First-principles data

* elementary step SiHCl3* → SiHCl2* + Cl* on the Si termination of tetragonal MoSi2(112) at 6.5 nm⁻² Br precoverage, lateral cell area: 1.24 nm²: harmonic transition-state theory on rev-vdW-DF2 (remark: this method missed its lab check on clean surfaces' barriers; the surface itself rearranges; the layer rearranges into a higher form than its reference, and a lower one may exist; the layer has a lower arrangement that the search missed; the barrier may be too high, as the path starts above the reactants' lowest state; counts from the reactant's rearranged layer; the top may be too high, as its layer is in a higher form than the reactant's) log₁₀(k_−1/s⁻¹), reverse step, per site with θ = 1 for each reacting adsorbate, T = 300 °C -5.1
* HCHO* → HCO* + H* step on the (0001) facet of Ru precovered with 2.9 TMM per nm², 1.02 nm² cell, tmm: trimethylenemethane: harmonic transition-state theory on r2SCAN+rVV10//rev-vdW-DF2 (remark: the same calculation in rev-vdW-DF2 missed its lab check on clean surfaces' barriers; an adsorbed state may be short-lived) log₁₀(k_−1/s⁻¹), reverse step, per site with θ = 1 for each reacting adsorbate, T = 300 °C 8.9